DFT results

HISS run on substitutional N at the O site in a-InGaZnO with In:Ga:Zn = 2:1:3, four-coordinate oxygen site, bonds before substitution 2.10, 2.10 and 2.26 Å to In and 2.17 Å to Zn, ε_F at the CBM, ½N₂ and ½O₂ as references (remark: a learned potential made the glass; not checked against measurements, and a related check on crystals missed; a single hole may be bound too weakly; one site in one model) finished: formation energy in charge state 0 = 4.88 eV
DD-PBE0 run on N_O defect in a-In-Zn-O (In/Zn = 2/1), O position with first-shell In at 2.04, 2.05, 2.11 Å in the undefected host, E_F at the CB minimum, (1/2)N₂ and (1/2)O₂ as energy references (remark: a learned potential made the glass; not checked against measurements, and a related check on crystals missed; a single hole may be bound too weakly; one site in one model) finished: formation energy in charge state 0 = 4.76 eV
r2SCAN+rVV10//rev-vdW-DF2 run on adsorbed Ti(HCl)(NH) on N/Ti-terminated TiN(100) (remark: the same calculation in rev-vdW-DF2 missed its lab check) finished: formation energy ΔE_f with respect to solid titanium and gaseous HCl, NH₃ and H₂ = 0.14 eV
RPBE//rev-vdW-DF2 run on NH₂NH on Cl-precovered Rh(111) (6.0 Cl/nm²), periodic surface cell of 1.01 square nanometres (remark: the same calculation in rev-vdW-DF2 missed its lab check on clean surfaces) finished: ΔE_form (ref. NH₃(g) and H₂(g)) = 1.79 eV, adsorption energy penalty vs. the clean surface (positive = weaker binding) = 0.29 eV
RPBE//rev-vdW-DF2 run on atomic nitrogen adsorbed on ruthenium (101̄1) (remark: the same calculation in rev-vdW-DF2 missed its lab check) finished: ΔE_form (ref. NH₃(g) and H₂(g)) = 0.11 eV
RPBE//rev-vdW-DF2 run on Mo(CO)₅/MoSi₂(112) adsorption system (tetragonal phase, Si-terminated, 15.7 Si/nm² preadsorbed), periodic surface cell of 1.65 square nanometres (remark: the same calculation in rev-vdW-DF2 missed its lab check on clean surfaces; the search may have missed a lower arrangement of the layer; the layer is metastable) finished: formation energy ΔE_f with respect to solid molybdenum and gaseous CH₄, H₂O and H₂ = 9.58 eV, adsorption energy penalty vs. the clean surface (positive = weaker binding) = -0.20 eV
HISS run on hydrogen interstitial defect in amorphous In-Ga-Zn oxide of metal composition In:Ga:Zn = 3:1:2, averaged over sites, E_F = CBM, ½H₂ reference (remark: a learned potential made the glass; not checked against measurements; some of its traps are shallow in r2SCAN, and may ionise in a larger cell) finished: formation energy in charge state -1 = 0.59 eV
r²SCAN run on H_i near the Si₃N₄/Al₀.₂₅Ga₀.₇₅N interfaces (polar faces of Al₀.₂₅Ga₀.₇₅N), 1.4 Å into the amorphous Si3N4 from interface 1, the metal face, (0001), of Al0.25Ga0.75N against Si3N4, bonded to 1 N at charge +1, bonded to 1 Si at charge -1, Fermi level at the VBM of Al0.25Ga0.75N, against H2 molecules (remark: one site in one model; the defect moves or rebonds away from this site; not checked against measurements) finished: defect formation energy in charge state -1 = 2.63 eV